compound & system & functional & mean length of its Al-O bonds to the surface before the kick [Å] & mean length of its Al-F bonds to the surface before the kick [Å] & Al-F bond length within the group before the kick [Å] & net charge of the group from Bader analysis before the impulse [e] & q(Al) of the kicked atom (Bader partitioning, before recoil) [e] & pre-recoil average Bader net charge of the fluorine atoms bonded to it [e] \\
\hline
α-phase Al$_{2}$O$_{3}$(0001), bare before modification, O replaced by 2 F, 5.1 per nm² & recoil ejection of AlF from the surface, AlF pushed outward along the surface normal as a whole, 2 Al-O and 2 Al-F bonds to the substrate, Al 1.15 Å under the highest atom, 1.37 nm² surface cell, 0 K & r2SCAN meta-GGA & 1.84 & 1.92 & 1.65 & 1.68 & 2.52 & -0.86 \\